{"formula": "Pt2Nb3V3", "sg": "R32, no. 155", "case": "on the lattice of Ta3Nb3Pt2", "xc": "LAK", "magnetic moment per atom [μ_B/atom]": 0.41}
{"formula": "B2 PdMn", "case": "+2% biaxial strain in the (110) plane", "xc": "HISS", "remark": "not the ground state", "magnetic moment per atom [μ_B/atom]": 2.45}
{"formula": "NbMnRuIr", "sg": "F-43m", "case": "+1% biaxial strain in the (111) plane", "xc": "HSE06", "magnetic moment per atom [μ_B/atom]": 1.24}
{"formula": "O", "sg": "P42/mnm", "case": "at 3 GPa", "xc": "rVV10", "magnetic moment per atom [μ_B/atom]": 1.00}
{"formula": "FeSr3O", "sg": "Pm-3m, no. 221", "xc": "LDA", "magnetic moment per atom [μ_B/atom]": 0.46}
{"formula": "MnNi4", "sg": "I4/m", "xc": "PBEsol", "magnetic moment per atom [μ_B/atom]": 1.11, "lab value": "Ni0.8Mn0.2 (alloy): saturation moment per atom = 0.43 μB (96 K, at elevated temperature, not extrapolated to 0 K, magnetization)"}
{"formula": "CoMo3", "sg": "Pm-3n, no. 223", "xc": "MS1", "magnetic moment per atom [μ_B/atom]": 0.49}
{"formula": "ScGd3S", "sg": "Pm-3m, no. 221", "xc": "PBEsol", "magnetic moment per atom [μ_B/atom]": 4.48}